Cd0.875Sn0.125Se (space group P6_3mc), chemically disordered alloy / r2SCAN+rVV10 (remark: The cell didn't keep the structure that is given, since its atoms moved up to 0.9 Å from their sites, so its values are those of a distorted form) / alloy mixing energy E_mix 25.9 meV atom⁻¹ / alloy interaction parameter 0.473 eV per shared site / D_calc 5.57 g/cm³ / volume expansion relative to Vegard's rule -1.4 %
(001) Cd2Mg2TeSe3 surface (space group C2), a half layer of Te termination above Cd, from the bulk band edges / HSE06 / valence band maximum below the vacuum level 7.00 eV
SrZnAs0.733Sb0.267F (space group P4/nmm), chemically disordered alloy / r2SCAN / average first-neighbour Zn–As interatomic distance 2.57 Å / average first-neighbour Zn–Sb interatomic distance 2.71 Å
moissanite-6H (silicon carbide), carbon interstitial / r2SCAN with HSE06 band edges / PL FWHM (300 K, electron capture, initial charge +2) 0.52 eV
B0.923Ga0.077P (space group F-43m), chemically disordered alloy / r2SCAN / atomic volume 12.2 Å^3/atom
Ga2BaGe2O8 (space group P2_1/c), vacancy on the barium sublattice / HSE06 / ε(-1/-2) − E_v 1.51 eV / E_c − ε(-1/-2) 3.81 eV
Pt(Se0.8855S0.1145)2 (space group P-3m1), chemically disordered alloy / HSE06 / computed minimum of E_c(k) − E_v(k) over the k-points evaluated 0.97 eV
chalcopyrite silver aluminum telluride, manganese replacing aluminum / r2SCAN+rVV10 with HSE06 band edges (remark: further charges may be stable) / unpaired-electron count n_unp at a net charge of 0 4 / unpaired-electron count n_unp at a net charge of -1 5
bixbyite In2O3 (space group Ia-3), S on O's site / HSE06 (remark: the host may rearrange around S_O(+6); S_O(+6) may not be converged; shallow levels aren't counted) / highest stable charge state q_max 6 e
(001) In2Ba3O5Cl2 surface (space group I4/mmm), Cl termination above Ba, from the bulk band edges / HSE06 / valence band maximum below the vacuum level 6.19 eV
gallium monoxide (space group P4_12_12), fluorine replacing oxygen / r2SCAN with HSE06 band edges (remark: further charges may be stable) / full width at half maximum of the emission band at 300 K for hole capture at charge -1 0.57 eV
copper hafnium selenide Cu2HfSe3 (space group C2/m), hafnium interstitial / r2SCAN with HSE06 band edges (remark: further charges may be stable) / unpaired-electron count n_unp at a net charge of +4 0.00 / unpaired-electron count n_unp at a net charge of +3 1